First-principles data

Task: estimate the r2SCAN result for calcium metatantalate in P4_2/mnm, #136 (remark: doubtful: it includes the strain energy of another functional's geometry).
Answer: formation enthalpy -3.20 eV atom⁻¹

Task: estimate the revPBE result for ZrSiC2 in P63mc (-1% biaxial strain in the (0001) plane).
Answer: directionally averaged hole effective mass (harmonic mean) 0.626 m_0

Task: estimate the rSCAN result for AuAg3 in Cmmm.
Answer: electronic density of states near the Fermi level (within about 0.2 eV) 0.258 states/eV per atom

Task: estimate the MS2 result for Sn2CS2 in I4/mmm.
Answer: electronic density of states near the Fermi level (within about 0.2 eV) 0.269 states/eV per atom